Simulation summary

We ran r²SCAN on r²SCAN+rVV10 geometries on 2H-MoSe$_{2}$ (P63/mmc) with a substitutional Sb_Se density of 6.7×10²⁰ cm⁻³ (2.08% of the Se sublattice) (bulk layered crystal, periodic array of neutral dopants, at the undoped r2SCAN+rVV10 lattice, no spin-orbit coupling) (remark: not checked against measurements; the mass is rough, as the band is strongly mixed) and found that its band velocity at the Fermi surface normalized to the undoped band's (corrected for the dopant array's band folding) is 0.89. When Hf on Ga's site next to a vacancy of Ga in β-Ga2O3 in C2/m (charge -1, spin 1/2, on the Ga site with 4 O at a mean 1.84 Å and the Ga site with 4 O at a mean 1.84 Å, about Cs symmetry, nucleus: O with 3 Ga at 1.86 to 2.04 Å, 2.73 Å from the atom with the most spin, mean of 2 alike) is calculated with hybrid DFT (HSE06) (remark: this charge is never the stable one), the ¹⁷O hyperfine coupling (A$_{xx}$ + A$_{yy}$ + A$_{zz}$)/3 is -3.35 MHz, the axial component of the ¹⁷O hyperfine tensor, (A∥ − A$_{iso}$)/2 is -5.10 MHz, the ¹⁷O quadrupolar coupling constant C$_{Q}$ is -2.50 MHz, the η is 0.44, the N↑ − N↓ in the atom's Voronoi cell is 0.026 electrons and the l = 0 projected spin population in the atom's PAW sphere is 0.001 electrons. When the reaction O-La(iPrCp)2* + O3 → O-La(iPrCp)(iPrCpO3)* (oxidant's insertion; following O-H* + La(iPrCp)3 → O-La(iPrCp)2* + iPrCpH; the grafted La is bonded to two O and two OH of the surface) on OH-terminated α-cristobalite SiO$_{2}$(101), 4.9 single SiOH/nm² (1.63 nm² cell) is calculated with rev-vdW-DF2//r²SCAN+rVV10 (remark: not checked against measurements; a barrierless path may exist; a higher saddle may lie on the way; an electron probably moves on adsorption; one determinant describes ozone poorly; the reference surface relaxed to a lower form; the surface has already gained unpaired spins), the ΔE‡ (from the adsorbed state) is 0.81 eV. When the MoSi$_{2}$(110) surface step CH$_{3}$CH$_{2}$CH$_{2}$CH(a) → CH$_{3}$CH$_{2}$CH$_{2}$C(a) + H(a) (tetragonal phase, Mo/Si-terminated) is calculated with rev-vdW-DF2 (remark: this method missed its lab check), the energy barrier for the surface reaction from the adsorbed initial state is 0.24 eV. When Pd migration by the vacancy mechanism in ScAl in Pm-3m (on Sc's site, paired with a vacancy of Sc) is calculated with optB86b-vdW on r²SCAN geometries (remark: not checked against measurements; the whole cell distorts, so it may depend on the cell's size; an upper bound; activation energies built on it missed their lab check), the E$_{m}$ (3D) is 1.52 eV and the E$_{saddle}$,max (solute hops) − E$_{min}$ (solute–vacancy pair) is 1.52 eV. We ran r²SCAN+rVV10//rev-vdW-DF2 on SiH$_{3}$Cl* → SiH$_{3}$* + Cl*, Co/Si-terminated CoSi(100), 3.2 Me-amd nm⁻² precoverage (1.56 nm² cell, Me-amd: N,N'-dimethylacetamidinate) (remark: not checked against measurements; the surface itself rearranges; the layer rearranges into a higher form than its reference, and a lower one may exist; it may split as it lands; the layer rearranges into a lower form than its reference; the layer has a lower arrangement that the search missed; the slab's lower magnetic state isn't used) and found that its energy change of the surface reaction, each species adsorbed on its own is -0.92 eV. When a surface Cu atom (bonded to 2 H and O, and to C of the adsorbate; 0.6 Å below the adsorbate-free surface's top heavy atom) beside reacted AlMe2(OiPr) (split into C4H10AlO (on Cu and O) and CH3 (on O)) on pristine Cu$_{2}$O (111) facet (coverage 0.81 per nm²) is calculated with PBEsol ΔSCF on r²SCAN+rVV10 geometries (remark: its lab check passed, but had no case like this; another termination may be more stable; the surface is metastable, as it has a lower form; includes a rearrangement of the slab; other products may be lower; less sure for a transition metal in a compound), the Cu 2p3/2 chemical shift referenced to the substrate's own Cu 2p3/2 line is 0.59 eV. We ran r²SCAN with half a core hole on an O atom (of a hydroxyl; neighbours Zn at 2.03 Å (which has 5 O), Zn at 2.06 Å (4 O), In at 2.33 Å (6 O); H at 0.997 Å; 1.0 Å from the defect) at interstitial H (charge +1; as a hydroxyl; nearest metals Zn at 2.4 Å, In at 2.5 Å, Zn at 2.5 Å, In at 2.6 Å and Zn at 2.7 Å) in amorphous phase of In-Ga-Zn-O with 1:1:4 cation stoichiometry (1 eV broadening, energy scale calibrated to ZnO's measured peak) (remark: such values missed their lab check; a learned potential made the glass; includes a lasting rearrangement of the glass) and found that its oxygen K-edge photoabsorption onset (defined by σ reaching 0.25 Mb) is 533.29 eV, its spectral centroid E$_{c}$ of the oxygen K-edge absorption in the range 528 to 548 eV is 540.00 eV and its E$_{peak}$ of the O K-edge absorption (single peak) is 539.9 eV.